Simulation summary

| formula | symmetry | case | functional | remark | γ_surf [J/m^2] |
|---|---|---|---|---|---|
| Mo3MnAl2C2 | P3m1 | (11-20) surface, 5.9 Å film | PET-OMat-S (machine-learned potential) | - | 2.35 |
| In4 Mg1 Ni2 | #166 | (10-11) face, 11.1 Å slab | PBEsol | - | 0.94 |
| Mg3ZnAl | C2/m | (110) surface, 16.7 Å film | PET-OMat-S (machine-learned potential) | - | 0.59 |
| Pb7S5Se2 | P-1 | (110) surface, 8.2 Å film | LAK | doubtful: it includes the strain energy of another functional's geometry | 0.35 |
| Ca5 Sr1 Zn6 | #65 | (010) face, 7.8 Å slab | rev-vdW-DF2 | doubtful: it includes the strain energy of another functional's geometry | 0.80 |
| Co1 Ga1 Mn1 Ru1 | #216 | (110) face, 6.1 Å slab | PET-OMat-S (machine-learned potential) | - | 2.04 |
| As1 Nb1 Ni1 | #62 | (001) face, 10.8 Å slab | SG4 | doubtful: it includes the strain energy of another functional's geometry | 2.14 |
| Co1 Ru3 | #194 | (0001) face, 6.2 Å slab | SevenNet-l3i5 (machine-learned potential) | - | 2.80 |
| As5 Ga1 In4 | #82 | (100) face, 19.0 Å slab | HISS | doubtful: it includes the strain energy of another functional's geometry | 1.00 |
| Au2 Ga1 Sc1 Zn2 | #164 | (11-20) face, 8.9 Å slab | TM | doubtful: it includes the strain energy of another functional's geometry | 1.28 |
| Ca2In3 | Fdd2 | (100) surface, 8.1 Å film | r2SCAN+rVV10+SOC | doubtful: it includes the strain energy of another functional's geometry | 0.84 |
| Au3 Bi1 In2 | #63 | (010) face, 3.8 Å slab | LDA | doubtful: it includes the strain energy of another functional's geometry | 0.83 |
| Bi1 K1 Pb1 | #186 | (10-10) face, 16.1 Å slab | PBEsol | - | 0.52 |
| TiAg2 | P6/mmm | (10-11) surface, 4.5 Å film | r²SCAN | - | 1.26 |
| Nb1 Pd1 | #123 | (110) face, 7.9 Å slab | r²SCAN | - | 2.32 |
| Rh3 Sn4 | #166 | (10-11) face, 10.5 Å slab | SevenNet-l3i5 (machine-learned potential) | - | 0.63 |